Calculated properties

Crystal; Space group; Functional; Remark; Excess enthalpy over a mechanical mixture of Ama2 TiBr2I and Ama2 TiBr2Cl [meV atom⁻¹]
Ti2Br4ICl; Pm; rVV10; doubtful: the cell and its end members may not have kept one structure; 0.204